HSE06 on r²SCAN geometries predicts that an O vacancy (charge +1; the missing O was bonded to 3 In; nearest metals In at 1.9 Å, In at 2.2 Å, In at 2.3 Å, Ga at 3.0 Å and Zn at 3.1 Å) in amorphous In-Ga-Zn oxide (In:Ga:Zn = 4:2:3) (remark: not checked against measurements; a learned potential made the glass; it may ionize in a larger cell; this form is never the stable one in HSE06) has an RMS field spread σ_B of the whole In, Ga and H EPR hyperfine pattern about its center of gravity of 250.2 mT, a standard deviation of the full EPR spectrum due to In, Ga and H hyperfine splittings excluding the largest-contributing nucleus of 80.9 mT and a fractional spin participation ratio in a supercell of approximately 170 atoms of 0.060.